DFT results

* cubic FeGeRhTi (space group F-43m): r2SCAN meta-GGA mean Bader basin volume (Ti) 9.2 Å³, mean Bader basin volume (Fe) 12.4 Å³, mean Bader basin volume (Rh) 17.3 Å³, mean Bader basin volume (Ge) 14.6 Å³
* CsAgO (space group I4/mmm): r²SCAN+rVV10 mean Bader basin volume (Cs) 35.7 Å³, mean Bader basin volume (Ag) 27.1 Å³, mean Bader basin volume (O) 14.7 Å³
* monoclinic MgO4Te (space group P2_1/c): r2SCAN meta-GGA mean Bader basin volume (Mg) 4.7 Å³, mean Bader basin volume (Te) 8.5 Å³, mean Bader basin volume (O) 13.4 Å³
* monoclinic InIr2O6 (space group P2_1/m): r2SCAN meta-GGA mean Bader basin volume (In) 11.6 Å³, mean Bader basin volume (Ir) 11.4 Å³, mean Bader basin volume (O) 11.5 Å³